Compound & Space group & Method & Result \\
\hline
Ni3 Zn1 & Pm$\bar{3}$m & r²SCAN & volumetric mass density 9.10 g/cm^3; formation energy ΔE$_{cp}$ relative to the most competing phases 22 meV per atom; E$_{coh}$ per atom 3.96 eV/atom; Fermi-level density of states 0.62 per eV per atom \\
Zr2Te3 & R-3 & r²SCAN & volumetric mass density 6.50 g/cm^3; formation energy ΔE$_{cp}$ relative to the most competing phases 8 meV per atom; E$_{coh}$ per atom 4.71 eV/atom; Fermi-level density of states 0.45 per eV per atom \\
HfSiS & P4/nmm & r2SCAN+rVV10 & volumetric mass density 8.01 g/cm^3; formation energy ΔE$_{cp}$ relative to the most competing phases -104 meV per atom; E$_{coh}$ per atom 6.16 eV/atom; Fermi-level density of states 0.12 per eV per atom \\
Ba9 C1 N10 Nb2 O1 & P$\bar{1}$ & r2SCAN+rVV10 & volumetric mass density 5.68 g/cm^3; formation energy ΔE$_{cp}$ relative to the most competing phases -25 meV per atom; E$_{coh}$ per atom 5.30 eV/atom \\
Pt1 Th3 & Pnma & r²SCAN & volumetric mass density 12.66 g/cm^3; formation energy ΔE$_{cp}$ relative to the most competing phases 47 meV per atom; E$_{coh}$ per atom 6.48 eV/atom; Fermi-level density of states 1.22 per eV per atom \\
Cs1 Mg1 P1 & P4/nmm & r2SCAN+rVV10 & volumetric mass density 3.67 g/cm^3; formation energy ΔE$_{cp}$ relative to the most competing phases -156 meV per atom; E$_{coh}$ per atom 2.87 eV/atom \\
Ca1 Ge2 Zn1 & P$\bar{3}$m1 & r²SCAN & volumetric mass density 4.78 g/cm^3; formation energy ΔE$_{cp}$ relative to the most competing phases 105 meV per atom; E$_{coh}$ per atom 3.19 eV/atom; Fermi-level density of states 0.26 per eV per atom \\
Ga2 Ge1 Te1 & I$\bar{4}$2d & r²SCAN & volumetric mass density 5.32 g/cm^3; formation energy ΔE$_{cp}$ relative to the most competing phases -19 meV per atom; E$_{coh}$ per atom 3.20 eV/atom \\
V10Ge3Si3 & Fmm2 & r²SCAN & volumetric mass density 6.31 g/cm^3; formation energy ΔE$_{cp}$ relative to the most competing phases 37 meV per atom; E$_{coh}$ per atom 5.02 eV/atom; Fermi-level density of states 0.39 per eV per atom \\
ZrTaO4 & P21/c & r2SCAN+rVV10 & volumetric mass density 7.59 g/cm^3; formation energy ΔE$_{cp}$ relative to the most competing phases 124 meV per atom; E$_{coh}$ per atom 7.53 eV/atom; Fermi-level density of states 0.49 per eV per atom \\
O13 Se4 Ta2 & Pc & r²SCAN & volumetric mass density 5.41 g/cm^3; formation energy ΔE$_{cp}$ relative to the most competing phases 9 meV per atom; E$_{coh}$ per atom 4.92 eV/atom \\
defect chalcopyrite MnGa$_2$Se$_4$ & - & r2SCAN+rVV10 & volumetric mass density 4.91 g/cm^3; formation energy ΔE$_{cp}$ relative to the most competing phases -10 meV per atom; E$_{coh}$ per atom 3.68 eV/atom \\